DFT results

Crystal & Case & Method & Remark & Energy of the segregated solute minus that of the solute on a substitutional site in bulk HfO2 [eV] \\
\hline
La on a Hf site at the (011) twin boundary of monoclinic HfO2 & substituting at Hf site lying 1.6 Å from the boundary plane, total charge -1, one solute atom per 1.13 nm² & r2SCAN & not checked against measurements; no finite-size charge correction; the two grains differ in potential & -1.38 \\